r²SCAN run on O₁₀Si₂SnSr₂Zr (P1̄, #2) finished: bulk modulus = 120 GPa